S7 Se1 Sn3 Zr1 (P1, #1), bromine incorporated on the sulfur sublattice (site 3 of 7), 1 out of 14 / rVV10 / calculated HOMO-LUMO gap: 0.000 eV
antifluorite Mg2Ge (Fm-3m, #225) / rev-vdW-DF2 / calculated HOMO-LUMO gap: 0.194 eV
pyrite-type PdN2 (Pa-3, #205), silver incorporated on the palladium sublattice, 1 out of 8 / HSE06 / calculated HOMO-LUMO gap: 0.000 eV
Ga2 In5 N7 (I-4m2, #119), tin incorporated on the indium sublattice (site 1 of 3), 10% Sn-doped / PBEsol / calculated HOMO-LUMO gap: 0.000 eV
SC16 GaAs (Pa-3, #205) / r2SCAN-L / calculated HOMO-LUMO gap: 0.000 eV
stannite Cu2ZnGeSe4 (I-42m, #121), niobium incorporated on the copper sublattice, 1 out of 8 / PBEsol / calculated HOMO-LUMO gap: 0.000 eV
Ag3 As2 N1 O7 Sc1 (P1, #1), middle pair / r2SCAN / calculated HOMO-LUMO gap: 0.188 eV
As1 Nb8 P7 (P1, #1), neutral oxygen in an interstitial position, calculated in a cell of 32 atoms / N12 / calculated HOMO-LUMO gap: 0.000 eV
Bi5 Sb1 Te9 (P3m1, #156), tin incorporated on the bismuth sublattice (site 4 of 5), 1 out of 15 / LDA / calculated HOMO-LUMO gap: 0.000 eV
Ba2 Fe1 O6 Ta1 (Fm-3m, #225), neutral iron-on-tantalum antisite defect, calculated in a cell of 40 atoms / LDA (remark: not the ground state; doubtful: the moment doesn't fit the electron count, so bands are partly filled on this k-mesh) / calculated HOMO-LUMO gap: 0.000 eV
SrSn2 (P-3m1), Ga substituting for Sn, 1 in 18 / HSE06 / calculated HOMO-LUMO gap: 0.000 eV
HfZrPtSe6 (P3m1), Sb substituting for Se (site 6 of 6), 1 in 24 / LDA / calculated HOMO-LUMO gap: 0.000 eV
Si1 Sn1 (Imm2, #44), neutral silicon vacancy defect (site 1 of 5), calculated in a cell of 30 atoms / HSE06 / calculated HOMO-LUMO gap: 0.000 eV
Br6 Hf1 V1 (P-31m, #162) / rev-vdW-DF2 / calculated HOMO-LUMO gap: 0.144 eV
Bi1 Cl6 Li2 Tl1 (R-3, #148), neutral chlorine vacancy defect, calculated in a cell of 30 atoms / DD-RSH-CAM / calculated HOMO-LUMO gap: 3.062 eV / net spin magnetic moment per cell: 1 μB / largest atomic spin magnetic moment: 0.387 μB
hafnon (HfSiO4), rhenium incorporated on the hafnium sublattice, 1 out of 8 / DD-r2SCANH / calculated HOMO-LUMO gap: 3.722 eV / net spin magnetic moment per cell: 1 μB / largest atomic spin magnetic moment: 0.626 μB
Ga4PAs2Sb (P-42m) / BLYP / calculated HOMO-LUMO gap: 0.066 eV
monoclinic FeNbO4 (P2/c, #13), neutral iron vacancy defect, calculated in a cell of 24 atoms / PBEsol / calculated HOMO-LUMO gap: 0.000 eV
As1 P1 Ru1 (P2/m, #10), neutral arsenic-on-ruthenium antisite defect (next to 2 As and 4 P), calculated in a cell of 24 atoms / HSE06 / calculated HOMO-LUMO gap: 0.000 eV
K3Cd3OCl8 (P1), far pair / DD-r2SCANH / calculated HOMO-LUMO gap: 4.580 eV / net spin magnetic moment per cell: 2 μB / largest atomic spin magnetic moment: 0.886 μB
Ge5 Si1 (P2_1, #4), tin incorporated on the germanium sublattice (site 2 of 5), 1 out of 20 / vdW-DF / calculated HOMO-LUMO gap: 0.031 eV
Ga1 In1 N3 Sc1 (P-3m1, #164), lead incorporated on the scandium sublattice, 1 out of 8 / PBEsol / calculated HOMO-LUMO gap: 0.000 eV
Al2 P1 Sb1 (R3m, #160), neutral aluminum vacancy defect (next to 3 P and 1 Sb), calculated in a cell of 72 atoms / r2SCAN / calculated HOMO-LUMO gap: 0.000 eV
Ge1 Si1 Sn1 (I-4m2, #119), arsenic incorporated on the germanium sublattice, 1 out of 10 / PBEsol / calculated HOMO-LUMO gap: 0.000 eV